Simulation summary

compound, space group, case, method, remark, net moment change per monovacancy (ΔM_vac) [Bohr magnetons]
Mg3ZnSe4, P-43m, neutral Se vacancy, HSE06, -, 0.00
Zr₃SiO₈, #121, neutral vacant oxygen site, r2SCAN, -, 0.00
Ba₃MoN₃, #148, neutral vacant nitrogen site, r2SCAN, -, 0.78
Mg₃Nb₆O₁₁, #164, neutral vacant oxygen site, r2SCAN, -, 0.00
Nd5Ir3, P4/ncc, neutral Ir vacancy, r2SCAN, 4f moments left out, 0.00
CuCd₂GaTe₄, #121, neutral vacant copper site, r2SCAN+rVV10, -, 0.00
Sc₇NbN₈, #225, neutral vacant nitrogen site, r2SCAN, -, 0.00
KInTe2, I4/mcm, neutral In vacancy, r2SCAN, -, 1
ZrWO₄, #141, neutral vacant tungsten site, r2SCAN+U, -, -6
MnTaO4, I41md, neutral Ta vacancy, r2SCAN, -, -5
ilmenite-type magnesium metastannate, #148, neutral vacant oxygen site, r2SCAN, -, 0.00
HgGa₂Se₂, #166, neutral vacant selenium site, r2SCAN+D4, -, 0.00
rhodium(III) sulfide, #60, neutral vacant rhodium site, r2SCAN, -, 0.00
Ca₂Co₃O₈, #12, neutral vacant oxygen site, r2SCAN, -, 2
Sr₃MnTiO₇, #63, neutral vacant oxygen site, r2SCAN+U, -, 2
Ag₃Sn₂Ge₃P₆, #217, neutral vacant silver site, r2SCAN, -, 0.00
Ag₆HfF₁₂, #148, neutral vacant silver site, r2SCAN+rVV10, -, 1
BaAuSn3, I4mm, neutral Au vacancy, r2SCAN, -, 0.00
CaZr(BO3)2, R-3, neutral Ca vacancy, r2SCAN, -, 2
K₃Ag₄Te₄, #55, neutral vacant tellurium site, r2SCAN+rVV10, -, 0.00
α-gadolinium molybdate, -, neutral vacant molybdenum site, r2SCAN+U, -, -2
Bi₃Al₅O₁₂, #230, neutral vacant oxygen site, r2SCAN, -, 0.00
NaGeSbTe₃, #156, neutral vacant tellurium site, r2SCAN, -, 0.00
AgCdInSe₃, #9, neutral vacant silver site, r2SCAN+rVV10, -, 0.00
ordered Na₀.₅Li₀.₅AsS₂, #1, neutral vacant sulfur site, r2SCAN, -, 0.00
Hf₄In₂CN, #164, neutral vacant nitrogen site, r2SCAN, -, 0.00
iridium disulfide, #62, neutral vacant iridium site, r2SCAN, -, 1.72
Ag₂Cd(CO₃)₂, #148, neutral vacant oxygen site, HSE06, -, 0.00
AgCuZnSiTe4, I-4, neutral Zn vacancy, r2SCAN+rVV10, -, 0.00
Na₂MgGeTe₄, #121, neutral vacant tellurium site, r2SCAN, -, 0.00
Zr4AlC3, P63/mmc, neutral C vacancy, r2SCAN, -, 0.00
SmNb₂N₄, #63, neutral vacant nitrogen site, r2SCAN, 4f moments left out, 0.00